Calculated properties

Formula & Space group & System & Theory & Result \\
\hline
orthorhombic TiTa & Cmmm & uniaxial [100] strain of -1.6% & PET-OMAD-S (machine-learned potential) & E_strained − E_unstrained 0.500 meV atom⁻¹; uniaxial stress (tension positive) -0.552 GPa \\
α-trisilicon tetranitride & - & uniaxial [11-20] strain of -2.4% & PET-OMat-S (machine-learned potential) & E_strained − E_unstrained 6.443 meV atom⁻¹; uniaxial stress (tension positive) -8.108 GPa \\
cubic barium metastannate & Pm-3m & uniaxial [001] strain of -1% & rigid-ion Morse (force field) & E_strained − E_unstrained 0.975 meV atom⁻¹; uniaxial stress (tension positive) -2.254 GPa \\
orthorhombic silver metaniobate & Cmcm & uniaxially strained by +1% along [001], zero transverse strain & GGA-PBEsol & E_strained − E_unstrained 1.135 meV atom⁻¹; uniaxial stress (tension positive) 3.619 GPa \\
Pb2SSe & R-3m & +3% biaxial strain in the (11-20) plane, other dimensions held & PET-OMAD-S (machine-learned potential) & E_strained − E_unstrained 16.31 meV atom⁻¹; half-trace of the in-plane stress tensor (compression negative) 3.022 GPa \\
rhombohedral InAlO3 & R3c & ε_biax = +1.5% in the (0001) plane, all other strains zero & SevenNet-l3i5 (machine-learned potential) & E_strained − E_unstrained 7.010 meV atom⁻¹; half-trace of the in-plane stress tensor (compression negative) 6.852 GPa \\
rhombohedral Li2TaNbO6 & R3 & (0001) in-plane biaxial strain of +4.5% & PET-OMAD-S (machine-learned potential) & E_strained − E_unstrained 41.42 meV atom⁻¹; half-trace of the in-plane stress tensor (compression negative) 12.53 GPa \\
orthorhombic MgSiN2 & Pna21 & +2% uniaxial strain along [100] & SevenNet-0 (machine-learned potential) & E_strained − E_unstrained 3.002 meV atom⁻¹; uniaxial stress (tension positive) 4.473 GPa \\
orthorhombic InGaTe2 & I222 & ε_biax = +2% in the (100) plane, all other strains zero & PET-OMat-S (machine-learned potential) & E_strained − E_unstrained 3.123 meV atom⁻¹; half-trace of the in-plane stress tensor (compression negative) 0.760 GPa \\
trigonal GaAl2PAs2 & P3m1 & uniaxial [0001] strain of -1% & GFN1-xTB (tight binding) & E_strained − E_unstrained 0.707 meV atom⁻¹; uniaxial stress (tension positive) -1.040 GPa \\
Hf2ZrTiO8 & P-42m & -1% uniaxial strain along [110] & MACE-MPA-0 (machine-learned potential) & E_strained − E_unstrained -0.045 meV atom⁻¹; uniaxial stress (tension positive) 0.091 GPa \\
orthorhombic HfZrN & Cmmm & (100) in-plane biaxial strain of -1.6% & MACE-MPA-0 (machine-learned potential) & E_strained − E_unstrained 9.482 meV atom⁻¹; half-trace of the in-plane stress tensor (compression negative) -6.168 GPa \\